DFT results

compound	symmetry	system	method	result
ZrNiPt₂	P4/mmm, tetragonal	pair: Ni Pt	PET-OMATPES, in a cluster expansion on structures that the potential relaxed and DFT didn't	order–disorder temperature TOD from a cluster expansion (CE) of ML-potential energies 460 K; complete disordering temperature (MLIP-based cluster expansion) 490 K; cluster-expansion antisite content at 1000 K based on a machine-learning force field 66.7 %; chemical ordering energy from a cluster expansion fitted to a machine-learning potential 25 meV per atom
Lu₂TaMoC₄	R3̄m, rhombohedral	-	GGA-PBEsol	logarithmic average phonon frequency ω_log 16.8 meV; defect-free London length λL 89 nm; intrinsic coherence length ξ0 17 nm; superconducting gap anisotropy on the Fermi surface 62 %; λ⟨ω²⟩ 1244 meV²